DFT results

According to DD-RSH-CAM with spin-orbit coupling, ZrPtGe [F-43m] has a calculated excess of the least direct gap over the band gap by DD-RSH-CAM of 0.85 eV. According to r2SCAN+rVV10, the (111) surface of antifluorite Rb2O [Fm-3m] has a surface energy of 0.27 J/m². According to DFT-HSE06, magnesium selenite [R-3] has a calculated band gap of 5.38 eV. According to DFT-r2SCAN, a (100)-oriented surface of Sr3Zr2O7 [I4/mmm] has a surface energy of 1.06 J/m². According to RPBE harmonic vibrations, Cu/Rh/Ru(0001), 0 °C has a M-CO stretch of atop CO of 391 cm⁻¹. According to DFT-PBE, AuIn2 (C1) at In richness 0.3 has a spread of the work function of 139 meV and a mean surface stress of 0.650 N/m. According to VASP (PBEsol with hybrid band edges), ZnTe–MgTe alloy (3% MgTe) doped with Li to 10^18.3 cm⁻³, grown at 1000 °C, anion share 0.55 and a hydrogen partial pressure of 10^0 bar, with a post-growth anneal at 450 °C has a supersaturation of -0.582 eV. At the DFT code (r2SCAN) level, WS2 (dopant: As, doping density: 10^19.5/cm³, growth: 1100 °C at anion share 0.85) (remark: an upper limit) shows a log10 of the compensating charge per cm³ of 12. At the DFT-r2SCAN level, europium hydride bromide [P4/nmm] shows an energy of formation of -1.56 eV per atom. According to r2SCAN, against HSE06's band edges, a K atom occupying a Ba lattice site (K_Ba) in BaHgO2 [R-3m] has a dopant acceptor level above the valence-band top of 0.89 eV and a defect's deepest level, from the nearer band edge of 0.89 eV. At the RPBE level, Ir3Pt/Ru(0001) shows a d-band centre of -2.12 eV, a lowest exchange energy with the second layer of 0.20 eV and a height of OH above the scaling line of 0.09 eV. According to our DFT code (r2SCAN), 4H-SiC grown at T = 1200 °C with anion share 1 and doped with Al to 10^17.8 cm^-3 (remark: an upper limit) has a log10 of the compensating charge per cm³ of 12. According to DFT-PBE, the (001) surface of K2Zr3Se6 [C2/m] has a surface energy of 0.27 J/m². According to DFT-r2SCAN, BaLaNi2C4 [Amm2] has a net moment of 0.00 μB per atom. According to Quantum ESPRESSO (B86bPBE-XDM), CCl4 has a lattice energy of 37.1 kJ/mol and a molar volume of 77.0 cm³/mol. At the DFT-r2SCAN level, Cs2Al2O(PO4)2 [P-1] shows a depth of the self-trapped hole's level of 2.65 eV and a hole self-trapping energy of 1.16 eV. According to DFT-r2SCAN, a (110)-oriented surface of trirutile-type magnesium ditantalate has a surface energy of 1.05 J/m². According to r2SCAN+rVV10, a (0001)-oriented surface of TlZrTe2 [P3m1] (another cut) has a surface energy of 0.29 J/m². According to DFT-r2SCAN, copper monoiodide [F-43m] has an energy of formation of -0.19 eV per atom. Measurements on CuI (marshite, F-43m) find a formation enthalpy of -67.8 kJ/mol (298 K). According to our DFT code (r2SCAN), GaSe-based alloy (InSe fraction: 50%, dopant: Cd, doping level: 10^16.3/cm³, growth temp.: 575 °C, anion share: 1) has a log10 of the holes per cm³ of 16.26, an acceptor level of 0.0915 eV, a log10 of the compensating charge per cm³ of 12.34 and a supersaturation of -0.142 eV. At the VASP (PBEsol with hybrid band edges) level, GaAs (dopant: Be, doping density: 10^17.85/cm³, growth: 800 °C at anion share 0.5) shows a log10 of the holes per cm³ of 17.80, a log10 of the compensating charge per cm³ of 14.22 and a supersaturation of -0.925 eV. According to DFT-r2SCAN, CaLa2S3F2 [I4/mmm] has a net moment of 0.00 μB per atom. At the DFT-r2SCAN level, K2NiF4-type Ba2ZrS4 shows a mean surface energy of the equilibrium shape of 0.47 J/m², a share of the equilibrium shape on its main form of face of 37 %, a flatness of the equilibrium shape of 1.13, an elongation of the equilibrium shape of 1, a sphericity of the equilibrium shape of 0.87 and a formation energy of a 5 nm particle of -2.117 eV per atom. At the DFT-r2SCAN level, RhPtGe2 [Pmn21] shows a density of 11.70 g/cm³, an energy above competing phases of -18 meV/atom, a cohesive energy of 5.29 eV/atom and a states at Fermi level of 0.14 per eV per atom.